Calculated properties

Within EAM (force field), Fe4Co3Pt in P4/mmm (+1% (100) biaxial strain) is found to have a strain energy of 1.238 meV per atom and a mean in-plane normal stress in the tension-positive convention of 1.751 GPa.